With PBE, we obtain for SiO2 in P6222 (+1.2% biaxial strain in the (0001) plane) a lowest optical phonon at the zone centre (negative if imaginary) of 25.05 cm⁻¹ and a mean electronic relative permittivity of 2.352. In the lab, unstrained SiO2 (amorphous) shows an electronic permittivity of 2.15 (high-frequency dielectric constant).

With LDA, we obtain for AlInNSb in #156 (uniaxial strain ∥ [0001]: +2%, transverse dimensions constant) a lowest optical phonon at the zone centre (negative if imaginary) of 65.04 cm⁻¹.

Calculations on NbTaLi2O6 in #148 with MACE-MPA-0 (machine-learned potential) yield a lowest optical phonon at the zone centre (negative if imaginary) of -115.9 cm⁻¹.

Calculations on a sheet of Al2SeS (on the lattice of Ga2SeS) with PBEsol yield a lowest optical phonon at the zone centre (negative if imaginary) of 69.72 cm⁻¹.